DFT results

crystal	space group	case	theory	remark	result
Sc4Se3S	Cmmm, No. 65	-	PBEsol with the coupling to phonons	-	γ 13.92 mJ/(mol K²)
Tb4GaS3	Pm-3m, No. 221	-	r2SCAN	-	lowest principal value of ρ_e-ph at 300 K from r2SCAN with any correction for spin-orbit interaction 19.49 micro-ohm cm
Ti2WGa	Fm-3m, No. 225	-	r²SCAN, with independent particles	-	k_film(193 nm) 2.20; index of refraction of the film at 193 nm 1.38; absorber thickness for OD = 3 at λ = 193 nm 50 nm
Ti3Co4Cu	R-3m, No. 166	-	r2SCAN	-	modulus of rigidity (G) 78 GPa; Young's modulus (Y) 203 GPa
LaRhSe3	Pnma, No. 62	-	r²SCAN's bands fitted to HSE06's (with spin-orbit coupling)	-	energy gap E_g of the band structure used, at the HSE06+SOC level 0.65 eV
Fe4CoB2P	I4/mcm, No. 140	-	r2SCAN	-	formation energy -0.26 eV/atom
LiCaBi	Pnma, No. 62	(1 0 2) surface	r²SCAN+rVV10	-	specific surface energy 0.78 J m⁻²
Sc2BiSe	P63/mmc	(11-28) surface	r2SCAN	-	specific surface energy 0.81 J m⁻²
Fe3Ga2(PO4)4	P-1, No. 2	temperature: 300	r²SCAN+U	without scattering by spins	maximum directional κ_L at 300 K from the r2SCAN+U phonon Boltzmann transport equation 3.22 W/m-K; average lattice thermal conductivity of the isotopically pure crystal at 300 K (BTE, r2SCAN+U) 2.56 W/m-K; BTE-calculated LTC along the a axis at 300 K using r2SCAN+U 2.19 W/m-K; κ_lat,b (300 K, BTE, r²SCAN+U) 2.83 W/m-K; κ_L along c at 300 K (r2SCAN+U, phonon BTE) 2.35 W/m-K
Al2BiSb	I-42d, No. 122	temperature: 300	PBEsol	-	κ_L along the c axis at 300 K from the phonon BTE with PBEsol 11.32 W/m-K
ScHf3	Cmcm, No. 63	(0 4 1) surface	r2SCAN	-	work function 3.73 eV
InAl3N4	Cm, No. 8	-	Meep, on r²SCAN with the gap of HSE06	-	metalens zone efficiency at 365 nm 76.5 %
strontium orthoarsenate (Sr3(AsO4)2)	R-3m, No. 166	(0001) surface	r2SCAN	-	valence band maximum below the vacuum level 4.89 eV
Sr3Ga2As4	C2/c, No. 15	-	r2SCAN	-	r2SCAN electronic dielectric constant 9.20
RhGeS	P21/c, No. 14	-	r2SCAN	-	formation energy -0.57 eV/atom
Sc3Zn2Al	Cmmm, No. 65	-	r2SCAN	-	total magnetic moment per atom 0.00 Bohr magnetons per atom
SrSn3Te4	P4/mmm, No. 123	-	r²SCAN+rVV10	-	V/N 33.2 Å³ per atom
Li2SrGeTe4	I-42m, No. 121	-	derived from AMSET without the carriers' screening of phonons (r²SCAN's bands fitted to HSE06's, with spin-orbit coupling), and from the phonons' Boltzmann equation (r²SCAN+rVV10)	-	maximum p-type thermoelectric figure of merit at 600 K (κ_L scaled from 300 K) 0.293
TiVSnC	P63mc, No. 186	-	r²SCAN+rVV10	-	bulk modulus 151 GPa
Cd2SeS	R3m, No. 160	(01-18) surface	r2SCAN	-	specific surface energy 0.40 J m⁻²
chalcopyrite silver aluminium selenide	I-42d, No. 122	-	r²SCAN+rVV10 with the gap of HSE06, with independent particles	-	k_film(193 nm) 1.55; index of refraction of the film at 193 nm 2.40
Cu2SiS3	Cmc21, No. 36	(0 1 0) surface	r²SCAN+rVV10	-	specific surface energy 0.56 J m⁻²
AlSiCN	Pmn21, No. 31	temperature: 600, bands: hse06, carriers: holes, doping: 19	perturbation theory (r²SCAN)	-	ε_∞ used in AMSET 5.4
Pd5Te6	C2/m	-	r2SCAN	-	modulus of rigidity (G) 18 GPa; Young's modulus (Y) 50 GPa